DFT results

triclinic Li₁₆NiS₃₂Tl₁₅Zn₁₆ (P1) by r2SCANh → ΔEf -1.0 eV/atom
Mg2GaSbN4 (Pmn21), (010) surface by r2SCAN+rVV10 → surface energy γ 1.5 J/m^2
trigonal AlGeSe₃ (P3̄1m) by HSE06 hybrid DFT → computed VBM–CBM gap 2.2 eV
monoclinic Gd₂O₁₅W₄ (P2₁/c), Cu interstitial by r2SCAN meta-GGA → Cu–host binding energy for a single guest atom -2.23 eV, ΔV on adding one Cu atom 2.0 Å³, change in total magnetization of the cell upon insertion of one Cu atom 1 μB
orthorhombic BCFe₂Lu (Cmcm) by r2SCAN meta-GGA → ΔEf -0.3 eV/atom
cubic In₂NY₆ (Fm3̄m), (111) slab by r2SCAN meta-GGA → surface energy γ 1.0 J/m^2
trigonal Ge₇O₄₈SiTe₈Zn₈ (P312) by r2SCANh → total magnetic moment per atom 0.0 μB/atom
rhombohedral Ba₂₄Nb₁₅O₆₄Sb (R3m) by HSE06 hybrid DFT → computed VBM–CBM gap 5.7 eV